Crystal & Space group & Case & Theory & Remark & Calculated widest gap near the Fermi level [eV] & Calculated gap between filled and empty levels [eV] & experimental value \\
\hline
AgAlS2 & P3m1 & Se substituting for S (4-fold site), 12.5% Se & r²SCAN0 & - & 3.643 & 3.643 & undoped AgAlS2 (chalcopyrite, I-42d): band gap 3.13 eV \\
GeGa4Se7 & #7 & Cl-for-Se substitution (site 2 of 7), 1 out of 28 & HSE06 hybrid DFT & doubtful: a missing or small moment may come from starting with too little spin, or none & 2.090 & 0.000 & - \\